Computed values

In2IrCa8 (C2/m) / r²SCAN / calculated VBM–CBM gap: 0.00 eV
AlRuNiZr (F-43m) / r²SCAN / average Bader volume of Zr: 12.4 Å3 / average Bader volume of Ni: 15.7 Å3 / average Bader volume of Ru: 23.0 Å3 / average Bader volume of Al: 8.2 Å3
MnTi3S6 (R-3) / r²SCAN / shortest Ti–S bond length: 2.43 Å / shortest Mn–S bond length: 2.51 Å
NpCeLa2N4 (P2/m) / r²SCAN / density of states at the Fermi level with spin-orbit coupling: 0.50 per eV per atom
Pd2Ba3Sb3 (Cmcm) / r2SCAN+rVV10 / V_zz at the Pd nucleus: 10.6 ×10²¹ V/m² / quadrupole asymmetry parameter for palladium: 0.63 / Pd quadrupolar coupling constant C_Q (absolute value): 170 MHz / position of the highest-frequency peak in the palladium NQR spectrum: 47.8 MHz
In6Ni3Pr (Pmmn) / r²SCAN / elastic constant C44: 34.0 GPa / elastic constant C55: 49.3 GPa / elastic constant C66: 60.1 GPa
Ga2ZnCo3 (P4/mmm) / r²SCAN / formation energy from the elements: -0.11 eV/atom
Zn2Ga3Al (Cmmm) / r²SCAN / V_zz at the Zn nucleus: -4.09 ×10²¹ V/m² / quadrupole asymmetry parameter for zinc: 0.27 / Zn quadrupolar coupling constant C_Q (absolute value): 12.1 MHz / position of the highest-frequency peak in the zinc NQR spectrum: 3.57 MHz / V_zz at the Al nucleus: -2.13 ×10²¹ V/m² / quadrupole asymmetry parameter for aluminum: 0.00
Ca2Sr2Sb2S (I4/mmm) / r2SCAN+rVV10 shifted to the HSE06 gap / n_o(589 nm): 3.56 / n_c(589 nm): 3.33
RhNi8Se8 (Fm-3m) / r²SCAN / density of states at the Fermi level: 0.82 per eV per atom
ZnAu2Ba (Pnma) / r²SCAN / unscreened free-electron (Drude) plasma energy: 3.61 eV / minimum Drude plasma frequency over polarization directions: 3.10 eV / energy of the lowest-lying plasmon: 8.12 eV / localised surface plasmon Q factor (−ε_1/ε_2) for 633 nm light: 0.23 / solar absorptance of an opaque sample: 41 % / visible light transmission (VLT) through a 10 nm film: 32 %
PbBa3O4 (C2/m) / r2SCAN shifted to the HSE06 gap with spin–orbit coupling / direct optical absorption onset E_onset at 1 μm⁻¹: 3.53 eV / calculated absorption onset energy minus bandgap: 0.41 eV / direct optical absorption onset E_onset at 10 μm⁻¹: 3.93 eV / α_direct at λ = 589 nm: 0.00 per μm / theoretical maximum power conversion efficiency of a 0.5 μm thick solar cell from direct absorption: 1.0 %
PtPd3 (Cmmm) / r²SCAN / elastic constant C44: 83.5 GPa / elastic constant C55: 35.6 GPa / elastic constant C66: 80.3 GPa
tin(II) oxalate (C2/c) / r2SCAN with spin–orbit coupling / spin-orbit-induced spin splitting in the valence band: 0.00 meV / linear-in-k valence-band spin-splitting parameter: 0.00 eV Å / energy separation of the spin-split conduction bands: 0.00 meV / SOC-induced spin-splitting parameter α (conduction band): 0.00 eV Å
4H-germanium / r²SCAN / elastic constant C11: 152 GPa / elastic constant C12: 37.8 GPa / elastic constant C13: 23.5 GPa / elastic constant C33: 169 GPa / elastic constant C44: 46.8 GPa
VRuRhZn (F-43m) / r²SCAN / reflectance (λ = 450 nm): 70 % / reflectance (λ = 550 nm): 66 % / reflectance (λ = 633 nm): 63 % / reflectance (λ = 650 nm): 64 %